First-principles data

With rev-vdW-DF2, we obtain for OH adsorbate on Rh(111) predosed with 1.3 hfac per square nanometre (1.57 nm² cell, hfac: hexafluoroacetylacetonate) a shortest bond from adsorbate O to surface Rh of 2.09 Å and a O-H bond length within the adsorbate of 0.99 Å.